Computed values

- ceria (CeO2), interstitial cobalt: DD-RSH-CAM distance from the Co atom to its nearest neighbour, O (charge +5) 1.89 Å, distance from the Co atom to its nearest neighbour, O (charge +4) 2.04 Å, distance from the Co atom to its nearest neighbour, O (charge +2) 2.26 Å, distance from the Co atom to its nearest neighbour, O (charge +1) 2.20 Å